Computed values

Crystal; Space group; Case; Theory; Remark; Result; experiment
trigonal HfSn2S5Se; P3m1, #156; Se-site Sb, 1/4 substitution; r²SCAN+rVV10; doubtful: it includes the strain energy of another functional's geometry; substitution energy 1.90 eV; -
tetragonal MgNb2O6; P-421m, #113; (100)-oriented surface, film thickness 7.1 Å; DFT-PBE; -; CBM depth below vacuum 4.87 eV; -
BN; P-6m2; sheet, 4 layers; rev-vdW-DF2; doubtful; CBM depth below vacuum 1.75 eV; BN (cubic, F-43m): electron affinity -0.3 eV
monoclinic ordered Sn0.375Si0.125Ge0.5; Cm, #8; Sn-site In (site 1 of 3), 1/12 substitution; DFT-r2SCAN; doubtful: it includes the strain energy of another functional's geometry; substitution energy 0.19 eV; -
wurtzite AlN; P63mc; neutral Al interstitial, 36-atom cell, Al-rich; DFT-r2SCAN; doubtful: it includes the strain energy of another functional's geometry; E_f 10.07 eV; -
orthorhombic CuSn4; Ccce, #68; (110)-oriented surface, film thickness 11.1 Å; DFT (LDA); doubtful: it includes the strain energy of another functional's geometry; E_surf 0.60 J/m^2; -
monoclinic Ta4Nb2CN5; Pm, #6; -; revPBE; -; mean density of states in a window of roughly ±0.4 eV centred on E_F 0.141 states/eV per atom; -
Ge2SbInS5; P3m1; sheet, 1 layer; DFT (LDA); doubtful; E_vac − E_VBM 5.84 eV; -
orthorhombic Ta3V2C5; Immm, #71; -; PET-MAD-S 1.6 (machine-learned potential); -; lowest optical phonon frequency at Γ (imaginary shown as negative) 79.88 cm-1; -
rhombohedral ordered Zn0.5Cd0.5SnO3; R3, #146; -; AM05; -; heat of formation -1.43 eV atom⁻¹; -
wolframite-type ScTaO4; -; -; DFT-PBE; -; average volume per atom 12.0 Å³ per atom; -
rocksalt HfN; Fm-3m, #225; (001)-oriented surface, film thickness 6.7 Å; DFT-PBEsol; -; mean density of states in a window of roughly ±0.2 eV centred on E_F 0.336 states/eV per atom; -